Calculations on the band of the O-H stretch of hydrogen-bonded OH bonded to Si (one mode per cell) at the reacting site before the step O-HfCl3* + NH3 → O-HfCl2(NH2)* + HCl (earlier: HfCl4 binds at O-H and loses Cl as HCl) on hydroxylated α-cristobalite SiO2(101) (single silanols, 4.9 OH/nm²) (computational cell 1.6 nm² in area) with r2SCAN+rVV10 (remark: such values missed their lab check in r2SCAN+rVV10) yield a harmonic wavenumber of 3634 cm-1 and a harmonic wavenumber with D in place of H of 2647 cm-1.

Calculations on the band of the wag of NH2 bonded to Hf and N (mixed with the N-N stretch of NH2 bonded to Hf and N; one mode per cell) at the reacting site after the step N-HfCl3* + N2H4 → N-HfCl2(NHNH2)* + HCl (earlier: HfCl4 binds at N-H and loses Cl as HCl) on β-Si3N4(0001) with 6.0 NH2/nm² and 6.0 NH/nm² (computational cell 1.5 nm² in area) with r2SCAN+rVV10 (remark: such values missed their lab check in r2SCAN+rVV10; the product may have lower forms) yield a harmonic wavenumber of 897 cm-1 and a harmonic wavenumber with D in place of H of 716 cm-1.

With r2SCAN+rVV10, we obtain for the band of the Hf-O stretch of O bonded to two Al and Hf (mixed with the Al-O stretch of O bonded to two Al and Hf; one mode per cell) at the reacting site before the step O-H* + O-HfCl3* → (O)2HfCl2* + HCl (earlier: HfCl4 binds at O-H and loses Cl as HCl) on α-Al2O3(0001) (hydroxylated, bridging OH: 15.3 nm⁻²) (computational cell 1.4 nm² in area) (remark: such values missed their lab check in r2SCAN+rVV10) a harmonic wavenumber of 759 cm-1.

With DFT-PBEsol, we obtain for the band of the C-H stretch of CH3 bonded to N (the lower in wavenumber of 2 such; one mode per cell) at the reacting site after the step SiMe2(NMe2)2 → SiMe2(NMe2)* + NMe2* on bare monoclinic HfO2(-111) (1.3 nm² cell) (remark: such values missed their lab check in r2SCAN+rVV10; the product may have lower forms) a harmonic wavenumber of 3007 cm-1.